First-principles data

crystal & space group & functional & result \\
\hline
AgPF6 & Fm-3m & DFT-r2SCAN & pressure coefficient of the band gap dE_g/dP -58.0 meV/GPa; theoretical V(dE_g/dV) 1.80 eV; theoretical aV (lowest direct gap) 1.79 eV; B 31.1 GPa \\
Hg₂Mo₂TeO₉ & No. 14 & DFT-r2SCAN & average QTAIM atomic volume of Hg 23.2 Å^3; average QTAIM atomic volume of Mo 9.3 Å^3; average QTAIM atomic volume of Te 17.6 Å^3; average QTAIM atomic volume of O 14.3 Å^3 \\
Fe₂AlGe & No. 123 & DFT-r2SCAN & occupation n_4p per Ge atom 3.0; occupied Ge 4p band center relative to the Fermi level -4.73 eV \\
Cs₃RbBr₄ & No. 65 & r2SCAN+rVV10 & mh* (∥ a) 2.6 m0; hole mass along the b-axis 2.7 m0; hole effective mass along [001] 2.8 m0 \\